DFT results

Zn₂SSe (P3m1), neutral zinc vacancy defect (site 2 of 6), 36-atom cell, chemical potentials of the pure elements by GGA-PBE → ΔEf 3.88 eV
Hf₃S₂Se₂Te₂, neutral tellurium vacancy defect in a sheet, 27-atom cell, chemical potentials of the pure elements by RPBE (remark: doubtful: it includes the strain energy of another functional's geometry) → ΔEf 2.13 eV